rMS-RPBEl predicts that a (100)-oriented CdZn$_2$STe$_2$ surface [I-4m2] (4.2 Å thick layer) has an ionization potential of 5.01 eV.
r²SCAN gives the (110) surface of CrZn4 [I4/m] (8.4 Å film) a net moment of 0.72 μB per atom.
GGA-PBEsol predicts that a (100)-oriented GdCuOSe surface [P4/nmm] (3.9 Å thick layer) has an electron affinity of 3.63 eV.
HSE predicts that a Va$_{S}^{0}$ center (site 2 of 4) in Mg$_3$Zn$_3$S$_4$Se$_2$ [Cm] (36-atom host supercell) has a mean outward shift of the defect site's first shell of neighbours of -0.236 Å and a largest shift of a host atom of 0.436 Å.
r²SCAN+D3(BJ) predicts that ordered Cd$_{0.375}$Hg$_{0.625}$O [P1] has an energy of formation of -0.73 eV per atom.
PBEsol+SOC predicts that rhombohedral BiFeO3 [R3c] has a largest spin moment on one atom of 3.638 μB and a largest orbital moment on one atom, in size of 0.025 μB. In experiments on it, the ordered moment is 3.8 μB (for Fe, approximate).
SevenNet-l3i5 (machine-learned potential) predicts that Pd$_3$Cu$_2$In [Cmmm] (remark: doubtful: it relaxed to a cell whose proportions differ from the given one's by over 8%) has a bulk modulus of 132 GPa.
LDA predicts that the (110) surface of stishovite (SiO2) [P42/mnm] (8.9 Å film) has an electron affinity of 4.34 eV. In experiments on SiO2 (phase not stated), the electron affinity is 0.9 eV.
r²SCAN+rVV10 gives a Sn$_{Pt}$ center in Pt$_2$CuAl [P4/mmm] (1/16 substitution) a density of states within about 0.4 eV of the Fermi level of 0.269 states/eV per atom.
HSE gives WPd$_2$Pt [Fmmm] (remark: doubtful: it includes the strain energy of another functional's geometry) an energy of mixing from WPd3 and WPt3 in the I4/mmm structure of -22.46 meV/atom.
r²SCAN+rVV10 predicts that a Zn$_{Si}$ center in thortveitite (Sc$_2$Si$_2$O$_7$) (1/8 substitution) has a substitution energy of 9.27 eV.
rev-vdW-DF2 predicts that an Al$_{Pt}^{0}$ center in TiPtCuAl [F-43m] (32-atom cell, μ$_i$ = μ$_i$(pure element)) (remark: doubtful: it includes the strain energy of another functional's geometry) has a defect formation energy of 2.37 eV.
r²SCAN+rVV10 predicts that a Nb$_{Sc}$ center in cubic ScN (1/16 substitution) has a substitution energy of 1.25 eV.
BLYP+D3 predicts that a (010)-oriented Cd$_3$S$_2$Se surface [Cc] (7.3 Å thick layer) (remark: doubtful: it includes the strain energy of another functional's geometry) has a surface energy of 0.57 J/m².
r²SCAN predicts that a (001)-oriented W$_2$Mo$_8$Cr surface [C2/m] (13.4 Å thick layer) has a calculated band gap of 0.00 eV.
r²SCAN+D3(BJ)-ATM predicts that a neutral Y-on-Zr antisite in YZrMo4 [F-43m] (24-atom cell) has a density of states within about 0.4 eV of the Fermi level of 0.901 states/eV per atom.